- PdSb5 (space group P-3m1, No. 164): PBEsol with the coupling to phonons Sommerfeld coefficient γ 14.42 mJ/(mol K²)
- BaSrTiO4 (space group I4mm): DD-r²SCANH with spin-orbit coupling excess of the least direct gap over the band gap by DD-r2SCANH 0.13 eV